DFT (r2SCAN) gives the nearest metal to an H on metal at interstitial H (charge -1) in amorphous Ga2O3 (remark: such values missed their lab check; a learned potential made the glass; some sites aren't minima in HSE06; some sites include a lasting rearrangement of the glass; most sites probably have a lower form) a gallium-71 quadrupolar coupling magnitude C_Q averaged across 16 sites where the atom is gallium of 25.2 MHz, a minimum absolute ⁷¹Ga quadrupolar coupling constant C_Q among 16 sites where that atom is Ga of 6.5 MHz, a maximum magnitude of C_Q(⁷¹Ga) over 16 such Ga sites of 45.6 MHz, a 1σ site-to-site scatter of the unsigned ⁷¹Ga quadrupole coupling C_Q (e²qQ/h) for 16 sites where the atom in question is Ga of 8.9 MHz, a size of the quadrupole coupling C_Q of ⁷¹Ga (mean over the 9 sites where it's bonded to 3 O and 1 H) of 25.0 MHz and a size of the quadrupole coupling C_Q of ⁷¹Ga (mean over the 6 sites where it's bonded to 4 O and 1 H) of 28.5 MHz. harmonic transition-state theory on optB88-vdW//rev-vdW-DF2 predicts that the reaction Si2H6(a) → SiH3SiH2(a) + H(a) on RhSi(011) in the MnP structure with Si termination (axes b < a < c) (remark: the same calculation in rev-vdW-DF2 missed its lab check on barriers; an adsorbate has partly split; no saddle, as the path falls straight to the products) has a common logarithm of the rate constant of the back reaction in s⁻¹ per site, at 300 °C and unit coverages of 3.6. ωB97M-V//r2SCAN+rVV10 predicts that AlMe2Cl adsorbate on pristine GaP(110) (not dissociated, surface concentration 0.80E14 cm-2) (remark: the same calculation in r2SCAN+rVV10 missed its lab check) has an adsorption energy relative to half a free dimethylaluminium chloride molecule, [AlMe2Cl]2 of -1.12 eV. PBE0-D3(BJ) predicts that gaseous [AlBr3]2 has a μ of 0.07 D, an E_HOMO of -8.62 eV, a computed HOMO–LUMO gap of 7.10 eV, a zero point energy of 21.3 kJ mol⁻¹, a standard entropy S° at 298 K of 515 J/(mol K) and a harmonic wavenumber of the strongest infrared band of 381 cm⁻¹.